Calculated properties

| crystal | space group | case | functional | remark | result |
|---|---|---|---|---|---|
| bare a-Al₂O₃ | - | surface Al atom (bonded to 3 O, and to N of the adsorbate; 0.1 Å below the adsorbate-free surface's top heavy atom) beside intact adsorbed SiMe3(NMe2), adsorbate coverage of 0.90 per nm² | r2SCAN on r2SCAN+rVV10 geometries | one small patch, and a learned potential made the glass; at best metastable, as a reacted form is lower | net Bader charge of the aluminum atom in the ground state 2.46 e; net Bader charge of the core-ionized aluminum atom, core-hole charge included 2.90 e |
| wurtzite AlN | P63mc | C on N's site next to Zn on Al's site, charge 0 | r²SCAN | the ground state's spin is unsure | Al Bader charge (mean of 3 atoms, 2.4 Å from defect centre) 2.39 e; N Bader charge (mean of 3 atoms, 2.5 Å from defect centre) -2.17 e; net Bader charge of one aluminum atom located 3.3 Å from the centre of the defect 2.42 e; N Bader charge (mean of 3 atoms, 3.9 Å from defect centre) -2.36 e; Al Bader charge (mean of 3 atoms, 3.9 Å from defect centre) 2.41 e; net Bader charge of one nitrogen atom located 4.0 Å from the centre of the defect -2.40 e |